formula & space group & functional & remark & result \\
\hline
Cs$_5$AuO$_2$Te & P4/mmm & OFR2 & doubtful & hole mass (harmonic mean over directions) 1.731 m_e \\
cubic HfV$_2$O$_7$ & Pa$\bar{3}$ & HISS & - & calculated smallest direct gap 4.835 eV \\
cadmium zinc tungsten selenide (CdZn$_3$W$_4$Se$_{16}$) & P2 & DFT-LDA & - & calculated band gap 0.0 eV \\
In7Sb2 & P-31m & vdW-DF-C09 & without LO-TO splitting & highest zone-center phonon frequency 93 cm⁻¹ \\